ethanol vapor adsorbed on unpassivated W(110), coverage 0.88 per nm², intact by rev-vdW-DF2 => shortest interfacial O-W bond, adsorbate O to substrate W 2.22 Å